DFT results

Task: estimate the HISS result for CrPt₅ in No. 123.
Answer: computed band gap 0.00 eV